[DFT-HSE06] amorphous ZrO2 film on amorphous Al2O3, O atom (bonded to 2 Zr at 1.97 to 2.00 Å with an angle of 142°; 5.4 Å from the defect's centre; 5.1 Å into the amorphous ZrO2 from the other interface) at an O vacancy (charge 0; 1.8 Å into the amorphous ZrO2 from the interface) in a stack (remark: one small model of the interface): ground-state IAO charge of O = -0.76 e